[r²SCAN] tetragonal uranium oxyselenide [P4/nmm, No. 129]: avg. Bader vol. (U) = 17.6 Å^3, avg. Bader vol. (O) = 10.9 Å^3, avg. Bader vol. (Se) = 25.6 Å^3
[r²SCAN] tetragonal sodium yttrium fluoride [P4/mmm, No. 123]: avg. Bader vol. (Na) = 8.0 Å^3, avg. Bader vol. (Y) = 11.9 Å^3, avg. Bader vol. (F) = 14.5 Å^3
[r2SCAN+rVV10] Y8C3S [R-3m]: avg. Bader vol. (Y) = 23.3 Å^3, avg. Bader vol. (C) = 21.8 Å^3, avg. Bader vol. (S) = 26.9 Å^3
[r²SCAN] Mg6Ni16Si7 [Fm-3m]: avg. Bader vol. (Mg) = 5.7 Å^3, avg. Bader vol. (Ni) = 14.1 Å^3, avg. Bader vol. (Si) = 13.1 Å^3
[r²SCAN] GeTaS2 [P63/mmc]: avg. Bader vol. (Ge) = 23.8 Å^3, avg. Bader vol. (Ta) = 12.8 Å^3, avg. Bader vol. (S) = 20.8 Å^3
[r²SCAN] monoclinic La3Ni2Ga3 [C2/m, No. 12]: avg. Bader vol. (La) = 23.8 Å^3, avg. Bader vol. (Ni) = 16.7 Å^3, avg. Bader vol. (Ga) = 24.5 Å^3
[r²SCAN] PbTaSbO6 [P-31c]: avg. Bader vol. (Pb) = 22.3 Å^3, avg. Bader vol. (Ta) = 9.2 Å^3, avg. Bader vol. (Sb) = 9.1 Å^3, avg. Bader vol. (O) = 15.3 Å^3
[r²SCAN] trigonal Sc6C2S [P-31m, No. 162]: avg. Bader vol. (Sc) = 17.9 Å^3, avg. Bader vol. (C) = 19.0 Å^3, avg. Bader vol. (S) = 25.5 Å^3